the reaction Rh(EtCp)(chd)* → Rh(cyclo[CH2CHCHCHCHCH])(EtCp)* + H* on Rh(111) precovered with 7.6 O per nm², 1.57 nm² cell, chd: 1,3-cyclohexadiene by rev-vdW-DF2 (remark: the layer has a lower arrangement that the search missed; counts from the reactant's rearranged layer; the top may be too high, as its layer is in a higher form than the reactant's; the search may have missed a lower arrangement of the layer) → C-H distance in the transition state (breaking bond) 1.60 Å, magnitude of the transition state's imaginary frequency (rigid slab) 470 cm-1, net Bader charge on the adsorbate in the transition state 0.74 e, zero-point correction to the forward barrier -0.13 eV
the reaction (CH3)2NNH2* → CH3N(CH2)NH2* + H* on Ir(111) precovered with 7.8 CO per nm², 1.03 nm² cell by rev-vdW-DF2 (remark: the layer rearranges into a higher form than its reference, and a lower one may exist) → C-H distance in the transition state (breaking bond) 1.50 Å, magnitude of the transition state's imaginary frequency (rigid slab) 686 cm-1, net Bader charge on the adsorbate in the transition state 0.37 e, zero-point correction to the forward barrier -0.15 eV
CH3OH* → CH2OH* + H* on Ru(0001) already carrying 9.8 × 10¹⁴ CO/cm², cell cross-section 1.02 nm^2 by rev-vdW-DF2 → C-H distance in the transition state (breaking bond) 1.53 Å, magnitude of the transition state's imaginary frequency (rigid slab) 879 cm-1, net Bader charge on the adsorbate in the transition state 0.04 e, zero-point correction to the forward barrier -0.17 eV
(CH3)2NNH2* → CH3N(CH2)NH2* + H* on ethylbenzene-precovered Mo(110) (1.7 molecules/nm²), 1.75 nm² cell, PhEt: ethylbenzene by rev-vdW-DF2 (remark: the search may have missed a lower arrangement of the layer) → C-H distance in the transition state (breaking bond) 1.41 Å, magnitude of the transition state's imaginary frequency (rigid slab) 1065 cm-1, net Bader charge on the adsorbate in the transition state -0.33 e, zero-point correction to the forward barrier -0.17 eV
cyclo[CH2CH2CHCHCH]* decomposition to adsorbed cyclopentadiene and adsorbed atomic hydrogen on Si-terminated Mo5Si3(110) by rev-vdW-DF2 → C-H distance in the transition state (breaking bond) 1.53 Å, magnitude of the transition state's imaginary frequency (rigid slab) 782 cm-1, net Bader charge on the adsorbate in the transition state -1.52 e, zero-point correction to the forward barrier -0.14 eV
the reaction CHNC(CH3)NCH* → CHNC(CH3)NC* + H* on Al/Ru-terminated RuAl(110) by rev-vdW-DF2 → C-H distance in the transition state (breaking bond) 1.32 Å, magnitude of the transition state's imaginary frequency (rigid slab) 124 cm-1, net Bader charge on the adsorbate in the transition state -1.33 e, zero-point correction to the forward barrier -0.11 eV
decomposition of chemisorbed or physisorbed CH3CH2CHC to surface-bound CH3CHCHC and H on Co/Si-terminated CoSi2(110) by rev-vdW-DF2 → C-H distance in the transition state (breaking bond) 1.55 Å, magnitude of the transition state's imaginary frequency (rigid slab) 592 cm-1, net Bader charge on the adsorbate in the transition state -1.65 e, zero-point correction to the forward barrier -0.16 eV
CH4* → CH3* + H* on Al/Cu-terminated η2-CuAl(001) (axes b < c < a) by rev-vdW-DF2 → C-H distance in the transition state (breaking bond) 1.52 Å, magnitude of the transition state's imaginary frequency (rigid slab) 1282 cm-1, net Bader charge on the adsorbate in the transition state -0.53 e, zero-point correction to the forward barrier -0.15 eV